Simulation summary

Within r²SCAN+rVV10, Bi2Sn2Te5 (space group P-3m1) is found to have a DOS effective mass of electrons mde of 0.49 m0, a smallest principal value of the conduction-band effective mass tensor of 0.16 m0, a m*e along the heaviest axis of 0.65 m0, an energy of the next band above the CBM at the same k-point, relative to the CBM of 0.19 eV, a density of states effective mass of holes mdh of 0.35 m0 and a hole effective mass in the lightest direction of 0.24 m0.

Within r2SCAN meta-GGA, La3Ga5SnO14 (lanthanum gallium tin oxide) (space group P321, no. 150) is found to have a DOS effective mass of electrons mde of 0.42 m0, a smallest principal value of the conduction-band effective mass tensor of 0.41 m0, a m*e along the heaviest axis of 0.44 m0, an energy of the next band above the CBM at the same k-point, relative to the CBM of 1.37 eV, a density of states effective mass of holes mdh of 7.50 m0 and a hole effective mass in the lightest direction of 3.56 m0.

Within r2SCAN meta-GGA, double perovskite Ba2YBiO6 (space group Fm-3m, no. 225) is found to have a DOS effective mass of electrons mde of 1.08 m0, a smallest principal value of the conduction-band effective mass tensor of 0.51 m0, a m*e along the heaviest axis of 0.51 m0, an energy of the next band above the CBM at the same k-point, relative to the CBM of 3.95 eV, a density of states effective mass of holes mdh of 7.23 m0 and a hole effective mass in the lightest direction of 2.20 m0.

Within r²SCAN+D4, LiCuWSe4 (space group I222) is found to have a DOS effective mass of electrons mde of 1.05 m0, a minimum energy separation to the next conduction band for states near the CBM of 0.41 eV, a smallest principal value of the conduction-band effective mass tensor of 0.80 m0, a m*e along the heaviest axis of 1.66 m0, an energy of the next band above the CBM at the same k-point, relative to the CBM of 0.46 eV and a density of states effective mass of holes mdh of 5.20 m0.

Within r2SCAN meta-GGA, NaSnP (sodium tin phosphide) (space group R3m, no. 160) is found to have a DOS effective mass of electrons mde of 0.979 m0, a smallest principal value of the conduction-band effective mass tensor of 0.262 m0, a m*e along the heaviest axis of 0.398 m0, an energy of the next band above the CBM at the same k-point, relative to the CBM of 2.10 eV, a density of states effective mass of holes mdh of 3.624 m0 and a hole effective mass in the lightest direction of 0.19 m0.

Within r²SCAN+rVV10, BaSn2SeI4 (space group I4/mcm, no. 140) is found to have a DOS effective mass of electrons mde of 0.55 m0, a smallest principal value of the conduction-band effective mass tensor of 0.19 m0, a m*e along the heaviest axis of 6.40 m0, an energy of the next band above the CBM at the same k-point, relative to the CBM of 0.12 eV, a density of states effective mass of holes mdh of 3.31 m0 and a hole effective mass in the lightest direction of 0.31 m0.

Within r²SCAN+rVV10, Ba3SnS4 (space group R3m) is found to have a DOS effective mass of electrons mde of 2.20 m0, a smallest principal value of the conduction-band effective mass tensor of 0.75 m0, a m*e along the heaviest axis of 0.93 m0, an energy of the next band above the CBM at the same k-point, relative to the CBM of 0.10 eV, a density of states effective mass of holes mdh of 0.41 m0 and a hole effective mass in the lightest direction of 0.36 m0.

Within r2SCAN meta-GGA, ordered LuOI0.5Cl0.5 (space group P4mm, no. 99) is found to have a DOS effective mass of electrons mde of 0.50 m0, a smallest principal value of the conduction-band effective mass tensor of 0.47 m0, a m*e along the heaviest axis of 0.62 m0, an energy of the next band above the CBM at the same k-point, relative to the CBM of 0.86 eV, a density of states effective mass of holes mdh of 3.71 m0 and a hole effective mass in the lightest direction of 0.47 m0.

Ca2Mn4As3P (space group C2/m) was studied in r²SCAN+rVV10, where its DOS effective mass of electrons mde equals 1.45 m0, its smallest principal value of the conduction-band effective mass tensor equals 1.00 m0, its m*e along the heaviest axis equals 1.51 m0, its energy of the next band above the CBM at the same k-point, relative to the CBM equals 0.04 eV, its density of states effective mass of holes mdh equals 0.83 m0 and its hole effective mass in the lightest direction equals 0.35 m0.

Within r²SCAN+D4, PoO2 (space group P-3m1, no. 164) is found to have a DOS effective mass of electrons mde of 1.12 m0, a minimum energy separation to the next conduction band for states near the CBM of 3.72 eV, a smallest principal value of the conduction-band effective mass tensor of 0.68 m0, a m*e along the heaviest axis of 3.16 m0, an energy of the next band above the CBM at the same k-point, relative to the CBM of 3.84 eV and a density of states effective mass of holes mdh of 2.45 m0.

BaPb2S3 (barium lead sulfide) (space group P-3m1, no. 164) was studied in r²SCAN+rVV10, where its DOS effective mass of electrons mde equals 0.32 m0, its smallest principal value of the conduction-band effective mass tensor equals 0.23 m0, its m*e along the heaviest axis equals 0.73 m0, its energy of the next band above the CBM at the same k-point, relative to the CBM equals 1.43 eV, its density of states effective mass of holes mdh equals 0.91 m0 and its hole effective mass in the lightest direction equals 0.49 m0.

half-Heusler LiZnP was studied in r2SCAN meta-GGA, where its DOS effective mass of electrons mde equals 0.73 m0, its smallest principal value of the conduction-band effective mass tensor equals 0.33 m0, its m*e along the heaviest axis equals 0.33 m0, its energy of the next band above the CBM at the same k-point, relative to the CBM equals 1.21 eV, its density of states effective mass of holes mdh equals 1.36 m0 and its hole effective mass in the lightest direction equals 0.38 m0.